Co-site As (As_Co) (6-fold site) in Co7 Ge6 Hf4 in Im3̄m (1/14 substitution) was studied in r2SCAN meta-GGA, where its lattice parameter a equals 7.924 Å, its average distance from the impurity site to the 6 nearest atoms equals 2.625 Å and its relative change in volume per atom equals 5.668 %.

A neutral Ag vacancy in CsMgAgSe2 in C2/m (30-atom cell) was studied in HSE06 hybrid DFT, where its calculated largest energy gap near the Fermi level equals 1.588 eV, its calculated HOMO-LUMO energy gap ΔEHL equals 1.347 eV, its cell spin magnetic moment equals 1 Bohr magnetons and its largest local magnetic moment (spin contribution) equals 0.282 Bohr magnetons.

Ge-site Ti (Ti_Ge) in As2 Ge1 Te4 in R3̄m (1/4 substitution) was studied in HSE06 hybrid DFT (remark: doubtful: the moment doesn't fit the electron count, so bands are partly filled on this k-mesh), where its calculated largest energy gap near the Fermi level equals 0.549 eV, its calculated HOMO-LUMO energy gap ΔEHL equals 0.000 eV, its cell spin magnetic moment equals 1 Bohr magnetons and its largest local magnetic moment (spin contribution) equals 0.959 Bohr magnetons.

Within r2SCAN meta-GGA, a (110)-oriented Al2 Ni3 Zn1 surface in P4/mmm (thickness t = 8.1 Å) is found to have an average nearest-neighbor distance of 2.411 Å, a film thickness measured between the outermost atomic centers of 6.218 Å and a minimum distance between any two atoms of 2.345 Å.

Zn3 Zr1 in P6₃/mmc was studied in optB88-vdW, where its N(E) within ~0.4 eV of EF equals 0.402 states/eV per atom.

Neutral interstitial C (Cᵢ) in Al1 Pt1 W1 in I4̄m2 (24-site supercell, all Δμ = 0 relative to the elemental phases) was studied in r2SCAN meta-GGA, where its E_f equals 1.3 eV.

Within r2SCAN+SOC, Al-site Hg (Hg_Al) (next to 3 Al and 8 Cu) in eta2-AlCu (20% Hg substitution) is found to have a N(E) within ~0.4 eV of EF of 0.229 states/eV per atom.

Within DFT (PBEsol), a (001)-oriented O2 Ti1 surface in Pnma (thickness t = 18.1 Å) is found to have an electron affinity χ of 4.0 eV. Measurements on O2 Ti1 (phase not stated) find an electron affinity of 4.1 eV (from conduction band minimum versus vacuum).

A neutral N vacancy (site 2 of 3) in HfTi7N4 in Imm2 (36-atom cell) was studied in r2SCAN+SOC, where its N(E) within ~0.4 eV of EF equals 0.528 states/eV per atom.

Hg1 Pb3 Se6 Sn2 in C2/m was studied in r2SCAN meta-GGA, where its crystallographic density Dx equals 7.603 g cm⁻³, its average nearest-neighbor distance equals 2.938 Å, its lattice parameter a equals 7.453 Å, its b lattice parameter equals 12.75 Å, its unit cell dimension c equals 7.489 Å and its angle β between the conventional lattice vectors a and c equals 109.7 deg.

Fe7 Ir1 in I4/mmm was studied in PBEsol+DMFT, where its calculated band gap equals 0.0 eV.

Within HSE06 hybrid DFT, a (110)-oriented Ir4 Ni1 Ru4 surface in I4/mmm (thickness t = 11.3 Å) is found to have a N(E) within ~0.2 eV of EF of 0.755 states/eV per atom.

Within DFT (PBEsol), Ta-site Li (Li_Ta) in M-type GdTaO₄ (1/4 substitution) is found to have a cell spin magnetic moment of 24 Bohr magnetons and a largest local magnetic moment (spin contribution) of 6.817 Bohr magnetons.

Ca2 Sb2 Sn1 in C2/m was studied in r2SCAN meta-GGA, where its calculated band gap equals 0.0 eV.

A neutral vacancy on the Si sublattice (V_Si) (site 1 of 8) in C2 Ge1 Si4 in Cm (42-atom supercell) was studied in DFT (PBEsol), where its N(E) within ~0.4 eV of EF equals 0.191 states/eV per atom.

scheelite-type LuVO4 in I41/a was studied in r2SCAN+rVV10, where its formation energy per atom equals -3.3 eV atom⁻¹.